DFT results

| Compound | Theory | Computed least direct gap by G0W0 with spin-orbit coupling [eV] | Computed excess of the least direct gap over the band gap by G0W0 with spin-orbit coupling [eV] |
|---|---|---|---|
| cubic double perovskite Sr₂AlSbO₆ | G0W0@r2SCAN (with r2SCAN's spin-orbit coupling added) | 5.07 | 0.00 |